DFT results

CdCrF₅ (space group C2/c)
functional: r²SCAN+U
average volume per atom: 13.8 A^3/atom